Task: estimate the r2SCAN+rVV10 result for K2TiI2Br4 [C2/m].
Answer: average net Bader charge per K atom 0.86 e, average net Bader charge per Ti atom 1.89 e, average net Bader charge per I atom -0.56 e and average net Bader charge per Br atom -0.62 e

Q: What does r2SCAN+rVV10 give for Ag2GaSnTe4 [Fmm2]?
A: The Sn-site Vzz is -2.12 ×10²¹ V/m² and the asymmetry parameter η of the Sn EFG tensor is 0.35.

Task: estimate the DFT-r2SCAN result for GaNb4Sb2 [I4/mcm].
Answer: imaginary part of the dielectric constant due to interband transitions at 0.5 eV 43, imaginary part of the dielectric constant due to interband transitions at 0.75 eV 35, imaginary part of the dielectric constant due to interband transitions at 1 eV 26, imaginary part of the dielectric constant due to interband transitions at 1.25 eV 28, imaginary part of the dielectric constant due to interband transitions at 1.5 eV 29 and imaginary part of the dielectric constant due to interband transitions at 2 eV 24

Q: What does r2SCAN+rVV10 give for Cs2S2TeTi [Cmcm]?
A: The energy above the convex hull is 0.0 meV per atom, the atomisation energy per atom is 4.06 eV atom⁻¹, the mass density is 4.20 g/cm3 and the energy of formation including the spin-orbit interaction is -1.537 eV atom⁻¹.

Q: What does DFT-r2SCAN give for C15 Fe2Pr [Fd-3m]?
A: The ħω_p (intraband, unscreened) is 3.21 eV, the lowest bulk plasmon energy is 13.43 eV, the localised surface plasmon Q factor (−ε1/ε2) for 633 nm light is 0.14, the solar absorptance αs (opaque) is 38 %, the VLT (10 nm film) is 22 % and the average interband dielectric loss factor ε″ over the 800–2500 nm band is 46.

Task: estimate the r2SCAN+rVV10 result for MgGeF4 [C2].
Answer: ∂Eg/∂p -149 meV/GPa, computed derivative of the band gap with respect to ln V 4.14 eV, computed volume deformation potential of the minimum direct band gap 4.14 eV and bulk modulus under hydrostatic loading 27.7 GPa

Q: What does DFT-r2SCAN give for copper germanium selenide [Cc]?
A: The incompressibility is 68 GPa.

Q: What does DFT-r2SCAN give for Zr2TiPt4Sb4 [I-42m]?
A: The E(VB) − E(VB−1) is 0.17 eV.

Q: What does DFT-r2SCAN give for ZrPd [Cmcm]?
A: The CIELAB lightness L* is 77, the CIELAB a* (+ red, − green) is 1, the CIELAB b* is 6 and the CIE 1976 a,b chroma is 7.

Task: estimate the DFT-r2SCAN result for PRhY [I41md].
Answer: dip position in the reflection spectrum 610 nm and reflectivity at the dip wavelength 50 %

Q: What does DFT-HSE06 give for AlKP2Rb2 [Ibam]?
A: The computed lowest direct bandgap is 1.64 eV and the computed electronic band gap Eg with SOC included is 1.64 eV.

Q: What does DFT-r2SCAN give for Ga4La2Sr [Immm]?
A: The mean Sr Bader volume is 20.3 Å³, the mean La Bader volume is 27.4 Å³ and the mean Ga Bader volume is 28.5 Å³.

Task: estimate the r2SCAN+rVV10 result for PdSiSe3 [C2/m].
Answer: elastic constant C11 33.3 GPa, elastic constant C12 10.3 GPa, elastic constant C13 13.1 GPa, elastic constant C22 129 GPa, elastic constant C23 16.7 GPa and elastic constant C33 28.5 GPa

Q: What does DFT-r2SCAN give for heptascandium decachloride [C2/m]?
A: The ratio of bulk modulus to shear modulus is 1.43, the compressional wave velocity is 3.72 km/s, the shear sound velocity is 2.24 km/s, the Debye-averaged speed of sound is 2.48 km/s, the Debye characteristic temperature is 254 K and the minimum lattice thermal conductivity is 0.54 W/m-K.

Task: estimate the DFT-r2SCAN result for AgPt3 [R-3m].
Answer: volume-normalized absorption cross section of a small nanosphere in water (400–700 nm) 15 μm²/μm³ and volume-normalized absorption cross section of a small nanosphere in water (700–1350 nm) 2.7 μm²/μm³

Q: What does DFT-r2SCAN give for Ir5Sc4Zn [P4/mmm]?
A: The incompressibility is 188 GPa.

Task: estimate the DFT-r2SCAN result for EuIn2Rh [Cmcm].
Answer: elastic constant C11 102 GPa, elastic constant C12 50.0 GPa, elastic constant C13 84.3 GPa, elastic constant C22 89.2 GPa, elastic constant C23 45.4 GPa and elastic constant C33 99.0 GPa

Task: estimate the DFT-r2SCAN result for Ta4Mo3Fe [Pmmm].
Answer: Ta 5d orbital occupancy per atom 3.9, occupied Ta 5d band centre relative to EF -2.31 eV, Mo 4d orbital occupancy per atom 5.4, occupied Mo 4d band centre relative to EF -2.17 eV, Fe 3d orbital occupancy per atom 6.8 and occupied Fe 3d band centre relative to EF -2.02 eV

Task: estimate the DFT-r2SCAN result for FeLaRhSi2 [I-4m2].
Answer: incompressibility 110 GPa

Q: What does DFT-r2SCAN give for BiIn2MnS6 [P-1]?
A: The largest local spin moment inside an integration sphere is 3.70 μB.

Task: estimate the r2SCAN + spin-orbit coupling result for Cl4In2Pb [Pbam].
Answer: magnitude of the valence-band spin splitting 0.00 meV, valence-band spin-splitting coefficient α 0.00 eV Å, spin-splitting energy ΔE (CB) 0.00 meV and k-linear conduction-band spin-splitting coefficient 0.00 eV Å

Task: estimate the DFT-HSE06 result for O6PdScSr2 [P21/c].
Answer: computed lowest direct bandgap 0.61 eV

Task: estimate the DFT-r2SCAN result for Np-237 Moessbauer spectrometry of Br6GaNpRb2 [P21/c].
Answer: Np IS vs. NpAl2 29 mm/s

Q: What does r2SCAN+rVV10 give for Sn-119 Moessbauer spectrometry of AsCaSn [P4/nmm]?
A: The δ(Sn) relative to CaSnO3 or SnO2 is 2.30 mm/s, the Sn Mössbauer ΔEQ is 1.08 mm/s, the Sn-site Vzz is -13.1 ×10²¹ V/m² and the asymmetry parameter η of the Sn EFG tensor is 0.00.